Computed values

LAK on r2SCAN geometries predicts that an O atom (bonded to 2 In and 1 Zn; 2.97 Å from the defect) at interstitial H (charge +1; as a hydroxyl; nearest metals Zn at 2.3 Å, In at 2.5 Å, In at 2.6 Å, Ga at 2.8 Å and Zn at 3.0 Å) in amorphous InGaZnO4 (remark: such values missed their lab check; a learned potential made the glass) has an oxygen-17 quadrupolar coupling C_Q of 5.20 MHz.